Calculated properties

At the DFT (r2SCAN) level, low-density amorphous InGaZnO4 (4.75 g/cm³) with one O atom replaced by Cl (remark: a learned potential made the glass; not checked against measurements; some of its traps are shallow in r2SCAN, and may ionise in a larger cell) shows a spread (1σ) of the +1/-1 defect transition level over sites of 0.20 eV.